* NiO in R-3m, -0.75% [1-100] uniaxial strain: r²SCAN (remark: doubtful) mean electron mass 1.06 m_e
* ordered ScTa0.5Nb0.5O4 in P2: optB88-vdW calculated smallest direct gap 3.663 eV